First-principles data

r2SCAN+rVV10//rev-vdW-DF2 run on the reaction cyclo[C(CH)CHCHCHCH]* + O* → cyclo[C(C)CHCHCHCH]* + OH* on Rh(100) (remark: the same calculation in rev-vdW-DF2 missed its lab check) finished: activation barrier from the separately adsorbed reactants = 1.15 eV
ωB97M-V/SMD//B3LYP-D4 run on reaction S(O)2(OH)(OOH) + SiH(OH)3 → H2SO4 + Si(OH)4 in aqueous solution, solutes in molecular (undissociated) form, 1 M in pure water, implicit solvation only (remark: checked against only a few measurements) finished: Gibbs energy of reaction at 25 °C = -468.1 kJ/mol, electronic energy of reaction = -475.7 kJ/mol
DD-RSH-CAM run on zinc-blende BN, Ta interstitial defect (remark: a lower state may be missing; spin-orbit coupling matters here, and is left out; less sure for a partly filled d or f shell; an unsure finite-size correction; the guest may have taken a host atom's site; this method missed its lab check) finished: transition level above valence band (+5/+3) = 0.95 eV, transition level below conduction band (+5/+3) = 5.59 eV
r2SCAN molecular dynamics run on monoclinic HfO2 (-111) slab, initially bare and then modified by exchanging O for 2 F (10.7 per nm²), recoil ejection of HfF2 from the surface, single trajectory, 10.88 eV kick to the whole HfF2 group along the outward normal (4 Hf-F surface bonds, Hf 1.63 Å below the topmost atom), 1.31 nm² cell at 0 K, fragment taken as the kicked atoms with the ligands they carried, less any lost on the way (remark: may be off, as the trajectory didn't conserve energy well) finished: kinetic energy of the departing fragment along the normal (at 16.85 fs) = 9.76 eV, kinetic energy of the departing fragment along the normal (at 34.72 fs) = 7.76 eV, kinetic energy of the departing fragment along the normal (at 55.72 fs) = 5.43 eV, kinetic energy of the departing fragment along the normal (at 82.72 fs) = 3.75 eV, kinetic energy of the departing fragment along the normal (at 109.72 fs) = 2.43 eV, kinetic energy of the departing fragment along the normal (at 147.46 fs) = 2.52 eV
r2SCAN with half a core hole run on amorphous phase of In-Ga-Zn-O with 1:1:4 cation stoichiometry, O atom (neighbours Ga at 1.88 Å (which has 4 O), Zn at 2.00 Å (4 O), In at 2.21 Å (6 O), Zn at 2.35 Å (4 O)), quenched, defect-free, sample ID 6, 1 eV broadening applied, energy calibrant: measured ZnO peak (remark: such values missed their lab check; a learned potential made the glass) finished: onset of the O K-edge absorption (where the cross-section reaches 0.25 Mb) = 532.08 eV, centroid of the O K-edge absorption (over 528 to 548 eV) = 538.72 eV, peak energy of the O K-edge absorption (1st of 4 peaks) = 534.3 eV, peak energy of the O K-edge absorption (2nd of 4 peaks) = 539.8 eV, peak energy of the O K-edge absorption (3rd of 4 peaks) = 544.1 eV, peak energy of the O K-edge absorption (4th of 4 peaks) = 547.3 eV
rev-vdW-DF2 run on reaction Ru(CH3)Cp(CO)2* → Ru(CH3)Cp(CO)* + CO* on Ru(0001) precovered with 10.1 O per nm², supercell area of 1.59 nm² (remark: this method missed its lab check on clean surfaces' barriers) finished: activation barrier from the adsorbed reactant = 0.18 eV, energy of the transition state relative to the gas-phase reactant = -1.06 eV, energy of the transition state less that on the clean surface, both relative to the gas = 1.58 eV
ωB97M-V/C-PCM//B3LYP-D4 run on acid hydrolysis of the Ge-H bond of GeH2(SiH3)-H (a cluster model of SiGe) with H3O⁺ in aqueous solution, direct mechanism with no adduct intermediate, 3 additional explicit waters, etchant concentration 1 mol/L (remark: this method missed its lab check) finished: Gibbs energy of the reactant complex relative to the separated reactants (25 °C) = 48.3 kJ/mol, Gibbs energy of the transition state relative to the separated reactants (Ge-O forms, Ge-H breaks and 2 H transfers, 25 °C) = 148.7 kJ/mol, Gibbs energy of the product complex relative to the separated reactants (25 °C) = 32.3 kJ/mol
harmonic transition-state theory on r2SCAN+rVV10//rev-vdW-DF2 run on I transfer from adsorbed SiI3N(C(CH3)(NCH(CH3)2))(CH(CH3)2) to the Co/Si-terminated CoSi2(110) surface (forming SiI2N(C(CH3)(NCH(CH3)2))(CH(CH3)2)* and I*) (remark: the same calculation in rev-vdW-DF2 missed its lab check on barriers; further bonds break past the saddle) finished: log10 of the backward rate constant in s⁻¹ (300 °C, per site at unit coverages) = -9.2, log10 of the reaction probability per collision from the gas (300 °C) = -0.7
r2SCAN on r2SCAN+rVV10 geometries run on clean GaAs(110) surface, surface As atom (bonded to 3 Ga, and to Al of the adsorbate; 0.1 Å below the adsorbate-free surface's top heavy atom; one of 2 alike) beside the adsorbed product of the step AlMe3 → AlMe2* + Me*, surface coverage 0.74 nm⁻² (remark: the product may have lower forms) finished: Bader charge of As (ground state) = -1.00 e, Bader charge of As (with the core hole, counting its charge) = -0.95 e, range of the initial-state As 3d5/2 shifts over the like atoms (highest less lowest) = 0.22 eV
LAK on r2SCAN geometries run on amorphous In-Ga-Zn oxide (In:Ga:Zn = 1:3:2), O atom (bonded to 2 Ga and 1 Zn; 3.59 Å from the defect) at interstitial H (charge -1; as a hydroxyl; nearest metals Ga at 2.4 Å, Ga at 2.7 Å, Ga at 2.7 Å, In at 2.7 Å and In at 2.8 Å) (remark: such values missed their lab check; a learned potential made the glass; metals trap two of the electrons, and in HSE06 such forms are almost never as stable as charge +1) finished: quadrupole coupling C_Q of ¹⁷O = 4.97 MHz
r2SCAN meta-GGA run on CdTe:Na (F-43m, N_Na = 9.0×10²⁰ cm⁻³, 6.25% of Cd sites), ordered neutral dopants, r2SCAN+rVV10 lattice parameters of the pristine host, spin-orbit coupling neglected (remark: not checked against measurements) finished: Fermi level below the valence band edge (undoped host with as many holes in jellium) = 0.196 eV
r2SCAN meta-GGA run on Al3Ir in P6_3/mmc, hexagonal, unsupported Ø 0.92 nm nanowire with [10-10] axial orientation, made, 32 atoms/cell, cell formula Al24Ir8 (remark: not checked against measurements; partly reconstructed from the ideal cut) finished: excess energy over the bulk crystal (0 K) = 0.737 eV/atom, excess energy per nominal surface area (0 K) = 1.77 J/m²
HSE06 on r2SCAN+rVV10 geometries run on 2H-WS2 (space group P63/mmc) with Sb replacing 2.08% of the S atoms (7.7×10²⁰ cm⁻³), layered bulk, periodic dopants (q = 0), undoped r2SCAN+rVV10 cell, w/o SOC (remark: not checked against measurements) finished: shift on doping of the lowest level into which the conduction band edge splits = -0.006 eV, spectral weight of the lowest level into which the conduction band edge splits = 88 %, shift on doping of the second-lowest level into which the conduction band edge splits = 0.117 eV, spectral weight of the second-lowest level into which the conduction band edge splits = 9 %
binary-encounter-Bethe (BEB) theory on G0W0 levels//ωB97X-D3(BJ) run on gaseous SnMe3(tBu), name: (tert-butyl)trimethyltin (remark: this method missed its lab check) finished: peak total electron-impact ionization cross section = 26.3 Å²
DD-PBE0 on HSE06 geometries run on wurtzite AlN in P6_3mc, hexagonal, Hf on the Al site complexed with Sc on the Al site, charge -1, spin 1, about Cs symmetry, nucleus: Al with 4 N at 1.80 to 1.91 Å, 3.2 Å from the atom with the most spin, mean of 2 alike finished: quadrupole coupling eQVzz/h of ²⁷Al = -4.58 MHz, net spin on the atom (in its Voronoi cell) = 0.014 electrons
harmonic transition-state theory on rev-vdW-DF2 run on Si3H8* → SiH3SiHSiH3* + H* on NiSi(111) (Ni/Si-terminated) with 1.3 nm⁻² of preadsorbed N,N'-diisopropylacetamidinate, 1.54 nm² cell, iPr-amd: N,N'-diisopropylacetamidinate (remark: this method missed its lab check on clean surfaces' barriers; an adsorbed state may be short-lived; a lower path, on which other bonds change too, may exist) finished: log10 of the backward rate constant in s⁻¹ (300 °C, per site at unit coverages) = -0.6
binary-encounter-Bethe (BEB) theory on G0W0 levels//ωB97X-D3(BJ) run on gaseous CH3Br, name: bromomethane (remark: not checked against measurements) finished: total electron-impact ionization cross section at 12 eV = 0.423 Å², total electron-impact ionization cross section at 15 eV = 1.39 Å², total electron-impact ionization cross section at 20 eV = 3.22 Å², total electron-impact ionization cross section at 30 eV = 5.62 Å², total electron-impact ionization cross section at 50 eV = 7.35 Å², total electron-impact ionization cross section at 70 eV = 7.54 Å²
r2SCAN with a full core hole run on amorphous phase of In-Ga-Zn-O with 4:1:1 cation stoichiometry, hydroxyl's O at interstitial H (charge +1) (remark: such values missed their lab check; a learned potential made the glass; some sites aren't minima in HSE06; some sites include a lasting rearrangement of the glass) finished: onset of the O K-edge absorption (where the cross-section reaches 0.25 Mb, with 1 eV broadening, calibrated to ZnO's measured peak, mean over 30 sites) = 533.28 eV, onset of the O K-edge absorption (where the cross-section reaches 0.25 Mb, with 1 eV broadening, calibrated to ZnO's measured peak, lowest of 30 sites) = 532.62 eV, onset of the O K-edge absorption (where the cross-section reaches 0.25 Mb, with 1 eV broadening, calibrated to ZnO's measured peak, highest of 30 sites) = 534.05 eV, scatter (1σ) of the onset of the O K-edge absorption (over 30 sites) = 0.33 eV, onset of the O K-edge absorption (where the cross-section reaches 0.25 Mb, with 1 eV broadening, calibrated to ZnO's measured peak, mean over the 4 sites where it's bonded to 2 In) = 533.02 eV, onset of the O K-edge absorption (where the cross-section reaches 0.25 Mb, with 1 eV broadening, calibrated to ZnO's measured peak, mean over the 4 sites where it's bonded to 2 In and 1 Ga) = 533.47 eV
r2SCAN meta-GGA run on InSb:Y (F-43m, N_Y = 4.5×10²⁰ cm⁻³, 3.12% of In sites), ordered neutral dopants, r2SCAN+rVV10 lattice parameters of the pristine host, spin-orbit coupling neglected (remark: not checked against measurements) finished: number of free carriers per dopant in the host's bands = 0.00
r2SCAN meta-GGA run on IrAl(110)/O-terminated α-quartz SiO2(0001) coincidence interface with Cl substituted on Al sites, 1 solute per 1.27 nm², 10:6 surface unit cell match, twist angle 0°, SiO2 strain 1.4% and -0.6% (remark: this method missed its lab check; an idealized interface, with no sites tried inside the SiO2; the partner has distorted; the host has moments that may be an artifact; a lower, rearranged form isn't counted; the conductor would break within itself first; the fracture surfaces are metastable; the bare oxygen-rich face may have a lower form) finished: Rice-Wang change in the work of separation per solute atom (negative if embrittling) (solute on the IrAl fracture surface) = -3.23 eV, change in the work of separation per area (solute on the IrAl fracture surface) = -0.41 J/m²
DD-RSH-CAM run on Al4Sb3As in P-43m, cubic, F on the Sb site, ordered alloy (remark: a charge may not be stable) finished: lowest stable charge = -2 e
LAK on r2SCAN geometries run on a-InGaZnO4 (cooling rate 270 K/ps), Zn atom (bonded to 5 O; to 3 O without the defect; 2.26 Å from the defect) at an O vacancy with one H 4.6 Å away (charge +1; as H on metal; the missing O was bonded to 1 In and 3 Zn; the metals nearest to the vacant site are Zn at 1.9 Å, Zn at 2.3 Å, In at 2.6 Å, Zn at 2.9 Å and Ga at 3.2 Å) (remark: such values missed their lab check; a learned potential made the glass; includes a lasting rearrangement of the glass) finished: quadrupole coupling C_Q of ⁶⁷Zn = 28.8 MHz
RPBE run on B diffusion along the coincidence-site-lattice interface between Mo(110) and Ti-terminated TiN(111), 14:13 heterointerface supercell, azimuthal angle 0.8°, misfit strain of 0.2% and -2.7% accommodated in TiN (remark: the same calculation in r2SCAN missed its lab check; an idealized interface) finished: migration barrier of the interstitial B (along [-111]) = 2.12 eV, migration barrier of the interstitial B (along [1-12]) = 2.12 eV
HISS run on Si3≡Si• dangling bond near the HfO2/Si(001) interface, 0.7 Å into the Si from interface 2, the lower (001) face of Si against HfO2, total charge 0, reaction: Si-H + H2O → Si-OH + H2 (remark: one path at one site in one model; an end point may not be fully relaxed; more than one step, with one saddle converged; not checked against measurements) finished: forward barrier = 0.85 eV